Computed values

## amorphous InGaZnO4, O atom (bonded to 2 In and 1 Ga; 1.57 Å from the defect) at interstitial H (charge -1; as a hydroxyl; nearest metals Ga at 2.3 Å, In at 2.4 Å, Ga at 2.4 Å, Ga at 2.6 Å and In at 3.0 Å)
DFT-r2SCAN results
remark: not checked against measurements; a learned potential made the glass; metals trap two of the electrons, and in HSE06 such forms are almost never as stable as charge +1; includes a lasting rearrangement of the glass; without the cell's charged background, about 0.2 eV higher per unit of positive charge; with the core hole its sign may differ
initial-state O 1s binding-energy shift (relative to its element's mean in the defect-free film): 0.43 eV
initial-state O 1s binding-energy shift (relative to the same atom without the defect): 0.43 eV